{"compound": "Hf7TiC8", "space_group": "P4/mmm", "system": "B substituting for C (site 1 of 4), 1 in 16", "method": "PBEsol", "average DOS within approximately ±0.4 eV of the Fermi level [states/eV per atom]": 0.172}
{"compound": "Ge2Si3C3", "space_group": "Pm", "system": "C-site B (site 1 of 3), 1 in 12", "method": "r2SCAN", "average DOS within approximately ±0.4 eV of the Fermi level [states/eV per atom]": 0.095}
{"compound": "Ba2Pt6SnGe", "space_group": "C2/m", "system": "neutral vacant Ba site, 30-atom cell", "method": "r2SCAN", "average DOS within approximately ±0.4 eV of the Fermi level [states/eV per atom]": 0.296}
{"compound": "Ag7Cu", "space_group": "P4/mmm", "system": "neutral vacant Cu site, 32-atom cell", "method": "r2SCAN+SOC", "average DOS within approximately ±0.4 eV of the Fermi level [states/eV per atom]": 0.271}
{"compound": "TiSn3S5Se3", "space_group": "P1", "system": "neutral S vacancy (site 3 of 5), 24-atom cell", "method": "optB88-vdW", "average DOS within approximately ±0.4 eV of the Fermi level [states/eV per atom]": 0.226}
{"compound": "Sc4AsTe3", "space_group": "I4/mmm", "method": "PBEsol", "average DOS within approximately ±0.4 eV of the Fermi level [states/eV per atom]": 0.578}
{"compound": "Fr2KRuF6", "space_group": "Fm-3m", "method": "PBEsol", "average DOS within approximately ±0.4 eV of the Fermi level [states/eV per atom]": 0.459, "spin polarization near EF [%]": -82.87, "largest on-site spin moment [Bohr magnetons]": 0.686}
{"compound": "Ge10SiC", "space_group": "Cm", "system": "neutral vacant Ge site (site 2 of 10), 36-atom cell", "method": "HSE06", "remark": "doubtful: the average over energy may be far from the value at the Fermi level itself, and can even change the other way", "average DOS within approximately ±0.4 eV of the Fermi level [states/eV per atom]": 0.113}
{"compound": "Ca3InNSb2", "space_group": "Immm", "method": "OFR2", "average DOS within approximately ±0.4 eV of the Fermi level [states/eV per atom]": 0.161}
{"compound": "Y3Cu2Ag", "space_group": "P4/mmm", "method": "HSE06", "average DOS within approximately ±0.4 eV of the Fermi level [states/eV per atom]": 0.540}
{"compound": "PdCu4In", "space_group": "F-43m", "system": "In-site Sn, 1 in 4", "method": "AM05", "average DOS within approximately ±0.4 eV of the Fermi level [states/eV per atom]": 0.370}
{"compound": "Ru6IrAg", "space_group": "P4/mmm", "system": "neutral Ir on the Ag site, 32-atom cell", "method": "r2SCAN+SOC", "average DOS within approximately ±0.4 eV of the Fermi level [states/eV per atom]": 1.084}
{"compound": "SrRuCoAs2", "space_group": "I-4m2", "system": "Sr-site Ba, 1 in 5", "method": "PBEsol", "average DOS within approximately ±0.4 eV of the Fermi level [states/eV per atom]": 0.480}
{"compound": "TaV2W3", "space_group": "P4/mmm", "system": "W-site Mo (next to 8 V and 6 W), 1 in 12", "method": "r2SCAN+D3(BJ)-ATM", "average DOS within approximately ±0.4 eV of the Fermi level [states/eV per atom]": 0.798}
{"compound": "TiNb4C4", "space_group": "I4/m", "system": "neutral Nb on the Ti site, 36-atom cell", "method": "PBEsol", "average DOS within approximately ±0.4 eV of the Fermi level [states/eV per atom]": 0.433}
{"compound": "V2Te3", "system": "ultrathin sheet", "method": "LDA", "average DOS within approximately ±0.4 eV of the Fermi level [states/eV per atom]": 0.708}